First-principles data

chalcopyrite CdGeP2 (I-42d), Se substituting for Ge, 1 in 8
functional: r2SCAN+rVV10
substitution energy: 2.7 eV

triclinic SSeZn2 (P1, #1), neutral missing S atom (site 3 of 3), 36-atom supercell, referenced to the pure elements
functional: PET-OMat-S (machine-learned potential)
formation energy: 3.6 eV

orthorhombic GeTi (Cmcm, #63)
functional: optB86b-vdW
remark: doubtful: it includes the strain energy of another functional's geometry
formation energy per atom: -0.6 eV/atom

tetragonal Ag4Au5(100) surface (I4/mmm, #139), t_film = 4.3 Å
functional: hybrid DFT (HSE06)
remark: doubtful
D(E) averaged from about 0.2 eV below to about 0.2 eV above EF: 0.193 states/eV per atom

cubic FeO3Sr
functional: MVS
highest spin moment of any atom: 3.450 Bohr magnetons
experiment: ordered moment = 2.7 μB (perovskite, for Fe, 77 K, helical spin structure)

monoclinic I4In2Sr(100) surface (C2/m, #12), t_film = 18.2 Å
functional: HSE12
electron affinity (EA): 2.9 eV

trigonal CoGe4Ni6 (P3m1, #156), neutral Ge self-interstitial, 33-atom supercell, referenced to the pure elements
functional: rev-vdW-DF2
remark: doubtful: it includes the strain energy of another functional's geometry
formation energy: 1.2 eV

tetragonal HfO8SnZr2 (P-42m, #111)
functional: DFT-PBEsol
B0: 228 GPa

monoclinic Br3NbTe (P2/c, #13), neutral Cu interstitial defect, 40-atom supercell, referenced to the pure elements
functional: rVV10
formation energy: 0.8 eV

tetragonal GaIn12Sn3 (P4/mmm, #123), neutral missing Sn atom (site 2 of 2), 32-atom supercell, referenced to the pure elements
functional: DFT (r2SCAN)
formation energy: -0.1 eV

rhombohedral Au4In2Sb(10-11) surface (R-3m, #166), t_film = 9.3 Å
functional: DFT-PBEsol
remark: doubtful: the cells may differ in a second way, such as a distortion that only some of them made, so their differences needn't come from the stated change
D(E) averaged from about 0.2 eV below to about 0.2 eV above EF: 0.394 states/eV per atom

tetragonal In2Ir2Sr (P4/nmm, #129)
functional: DFT (r2SCAN)
unit-cell edge length a: 4.565 Å
unit cell dimension c: 10.83 Å
crystal density: 10.32 g/cm^3
average nearest-neighbor distance ⟨dNN⟩: 2.805 Å
minimum distance between any two atoms: 2.644 Å

monoclinic HfInRh4Ti2 (C2/m, #12)
functional: HISS
D(E) averaged from about 0.4 eV below to about 0.4 eV above EF: 0.439 states/eV per atom

orthorhombic B2Fe4Nb (Cmmm, #65)
functional: DFT-PBEsol
θD^el: 744.6 K

tetragonal FeSi2Ti2(100) surface (P4/mbm, #127), t_film = 12.0 Å
functional: DFT (r2SCAN)
remark: doubtful
average nearest-neighbor distance ⟨dNN⟩: 2.440 Å
film thickness t from the outermost nuclear positions: 11.29 Å
minimum distance between any two atoms: 2.341 Å

ZrTiV3Ir (R3m)
functional: BEEF-vdW
V/N: 16 Å³ per atom